First-principles data

According to r²SCAN, a platinum-for-iridium substitution in trigonal IrCoCu2Al6 [#156] (1 in 4) has a lattice constant a of 4.101 Å, a c lattice constant of 10.02 Å, an average distance from the impurity site to the 11 nearest atoms of 2.638 Å and a change in average atomic volume of 0.141 %.

At the r²SCAN level, orthorhombic Pb2SnSe3 [#65] shows a lattice constant a of 6.137 Å, a cell length b of 18.34 Å, a c lattice constant of 6.135 Å, a mass density of 7.408 g/cc, a mean nearest-neighbour distance of 3.033 Å and a closest atom–atom distance of 2.989 Å.

At the r²SCAN level, tetragonal Co5Se8 [#119] shows a lattice constant a of 6.936 Å and a c lattice constant of 9.810 Å.

At the r²SCAN level, a gallium-for-aluminum substitution in orthorhombic AlSi2O6 [#21] (1 in 4) shows a lattice constant a of 5.083 Å, a cell length b of 9.169 Å, a c lattice constant of 5.785 Å, an average distance from the impurity site to the 4 nearest atoms of 1.808 Å and a change in average atomic volume of 0.722 %.

According to HSE06, an iron-for-niobium substitution in ζ-Nb2O5 (1 in 8) has a lattice constant a of 12.62 Å, a cell length b of 4.852 Å, a c lattice constant of 5.514 Å, an average distance from the impurity site to the 6 nearest atoms of 1.871 Å and a change in average atomic volume of -2.912 %.

At the PBEsol level, a gold-for-rhodium substitution in CsCl-type MnRh (1 in 16) shows a lattice constant a of 3.001 Å, an average distance from the impurity site to the 8 nearest atoms of 2.647 Å and a change in average atomic volume of 1.365 %.

At the PBEsol level, Bi substituting for Sn (next to 4 Ge) in SnSiGe2 [P3m1] (25% Bi) shows a lattice constant a of 4.105 Å, a c lattice constant of 13.89 Å, an average distance from the impurity site to the 4 nearest atoms of 2.784 Å and a change in average atomic volume of 2.256 %.

At the r²SCAN level, Si substituting for In in InAlB4N6 [P3m1] (1 in 4) shows a lattice constant a of 2.763 Å, a c lattice constant of 14.34 Å, an average distance from the impurity site to the 4 nearest atoms of 1.891 Å and a change in average atomic volume of -1.863 %.

At the r²SCAN level, hexagonal Ti4GaC2As [#187] shows a lattice constant a of 3.131 Å and a c lattice constant of 12.69 Å.

According to r²SCAN, monoclinic Ta5W2VC8 [#8] has a lattice constant a of 10.32 Å, a cell length b of 3.110 Å and a c lattice constant of 10.87 Å.

At the r²SCAN level, HfZr2PtAu2Al3 [Amm2] shows a lattice constant a of 4.112 Å, a cell length b of 11.67 Å and a c lattice constant of 6.793 Å.

At the r²SCAN level, monoclinic Nb9Te17Se [#8] shows a lattice constant a of 15.08 Å, a cell length b of 11.05 Å and a c lattice constant of 9.566 Å.

At the r²SCAN level, triclinic Pd8As2P [#2] shows a lattice constant a of 4.094 Å, a cell length b of 5.898 Å and a c lattice constant of 7.633 Å.

According to r²SCAN, monoclinic Y3NbFe8 [#8] has a lattice constant a of 8.881 Å, a cell length b of 5.128 Å and a c lattice constant of 8.871 Å.

At the r2SCAN+D3(BJ) level, monoclinic HfZrS3Se [#12] shows a lattice constant a of 24.68 Å, a cell length b of 3.678 Å, a c lattice constant of 6.371 Å, a mass density of 5.278 g/cc, a mean nearest-neighbour distance of 2.565 Å and a conventional unit-cell parameter β of 104.6 °.

According to r²SCAN, a scandium-for-calcium substitution in monoclinic CaTeO4 [#13] (1 in 8) has a lattice constant a of 5.124 Å, a cell length b of 5.780 Å, a c lattice constant of 5.278 Å, an average distance from the impurity site to the 6 nearest atoms of 2.164 Å and a change in average atomic volume of -1.265 %.

At the r²SCAN level, a platinum-for-iridium substitution in tetragonal YTiNbIr2 [#119] (1 in 10) shows a lattice constant a of 4.351 Å, a c lattice constant of 10.51 Å, an average distance from the impurity site to the 5 nearest atoms of 2.591 Å and a change in average atomic volume of 0.300 %.

According to r²SCAN, gamma-MoC [P-6m2] has a lattice constant a of 2.911 Å and a c lattice constant of 2.817 Å. Experiment gives MoC (P-6m2) a = 2.896 Å (γ, hexagonal).

At the r²SCAN level, trigonal Nb3Co8Al [#156] shows a lattice constant a of 4.762 Å and a c lattice constant of 7.806 Å.

At the r²SCAN level, a bromine-for-selenium substitution (next to 6 Pb) in rhombohedral PbSnSe2 [#166] (1 in 16) shows a lattice constant a of 4.325 Å, a c lattice constant of 42.48 Å, an average distance from the impurity site to the 6 nearest atoms of 3.216 Å and a change in average atomic volume of 1.021 %.

At the r²SCAN level, Si substituting for Ge (8-fold site) in Ca5Ge3O [Fmmm] (1 in 12) shows a lattice constant a of 10.93 Å, a cell length b of 10.95 Å, a c lattice constant of 14.72 Å, an average distance from the impurity site to the 8 nearest atoms of 3.211 Å and a change in average atomic volume of -0.070 %.

At the r²SCAN level, hexagonal SnSi2Ge3 [#186] shows a lattice constant a of 4.039 Å and a c lattice constant of 20.06 Å.

According to r²SCAN, Sb substituting for As (site 1 of 2) in Sc8GeAs5 [I-4] (1 in 10) has a lattice constant a of 8.257 Å, a c lattice constant of 8.153 Å, an average distance from the impurity site to the 8 nearest atoms of 2.936 Å and a change in average atomic volume of 1.841 %.

According to r²SCAN, orthorhombic La4SSe5 [#71] has a lattice constant a of 4.360 Å, a cell length b of 8.117 Å, a c lattice constant of 17.82 Å, a mass density of 5.175 g/cc, a mean nearest-neighbour distance of 2.969 Å and a closest atom–atom distance of 2.944 Å.